DFT results

With DD-r2SCAN, we obtain for the Mg-Sc pair (MgZr–ScZr) in baddeleyite (zirconium oxide) (global-minimum configuration found for each charge state) (remark: the pair may not be bound; its two charges lie on unlike sites or axes; not checked against measurements) a transition level above valence band (-1/-3) of 1.96 eV, a pressure coefficient of the transition level's height above the valence band (-1/-3) of 11 meV/GPa and a pressure coefficient of the transition level's depth below the conduction band (-1/-3) of -9 meV/GPa.
With hybrid DFT (HSE06), we obtain for Si in an interstitial position (Si_i) in quartz-type germanium oxide (remark: a lower state may be missing; a charge may not be stable; the host's gap may be too narrow; the guest may have taken a host atom's site; this method missed its lab check) a transition level above valence band (+4/+3) of 1.27 eV, a transition level below conduction band (+4/+3) of 4.31 eV, a transition level above valence band (+3/+2) of 1.39 eV and a transition level below conduction band (+3/+2) of 4.19 eV.
Calculations on the Ga-vacancy pair (GaSi–VC) in 4H-carborundum in P63mc, #186 (global-minimum configuration found for each charge state) with DFT (r2SCAN) (remark: not checked against measurements) yield a transition level above valence band (+1/0) of 1.66 eV, a pressure coefficient of the transition level's height above the valence band (+1/0) of -1 meV/GPa and a pressure coefficient of the transition level's depth below the conduction band (+1/0) of 3 meV/GPa.
With hybrid DFT (HSE06), we obtain for a Cr-on-In substitution (CrIn) in ordered In0.25Al0.75P in P-43m, #215 (ordered phase of the alloy) (remark: less sure for a partly filled d or f shell; the host's gap may be too narrow; this method missed its lab check) a transition level above valence band (+1/0) of 0.45 eV, a transition level below conduction band (+1/0) of 1.95 eV, a transition level above valence band (0/-1) of 1.24 eV and a transition level below conduction band (0/-1) of 1.16 eV.
Calculations on N on Te's site in alpha-GeTe in R3m with r2SCAN+rVV10 with HSE06 band edges (remark: spin-orbit coupling matters here, and is left out; this method missed its lab check) yield a transition level above valence band (-1/-3) of 0.37 eV and a transition level below conduction band (-1/-3) of 0.35 eV.
With DD-RSH-CAM, we obtain for a W-on-Zn substitution (WZn) in ordered Mg0.25Zn0.75Se in P-43m, #215 (ordered phase of the alloy) (remark: spin-orbit coupling matters here, and is left out; less sure for a partly filled d or f shell) a transition level above valence band (+2/+1) of 1.50 eV, a transition level below conduction band (+2/+1) of 1.87 eV, a transition level above valence band (+1/0) of 2.21 eV, a transition level below conduction band (+1/0) of 1.16 eV, a transition level above valence band (0/-1) of 3.18 eV and a transition level below conduction band (0/-1) of 0.20 eV.
With DD-RSH-CAM, we obtain for Re on Al's site in Ga3AlP4 in P-43m (an ordered alloy) (remark: spin-orbit coupling matters here, and is left out; less sure for a partly filled d or f shell) a transition level above valence band (+1/0) of 0.61 eV, a transition level below conduction band (+1/0) of 1.77 eV, a transition level above valence band (0/-1) of 1.98 eV and a transition level below conduction band (0/-1) of 0.40 eV.
With hybrid DFT (HSE06), we obtain for the Hf-H pair (Hf_Si–H_i) in alpha-quartz silicon(IV) oxide (global-minimum configuration found for each charge state) (remark: not checked against measurements) a transition level above valence band (+1/-1) of 4.84 eV, a pressure coefficient of the transition level's height above the valence band (+1/-1) of 30 meV/GPa and a pressure coefficient of the transition level's depth below the conduction band (+1/-1) of 75 meV/GPa.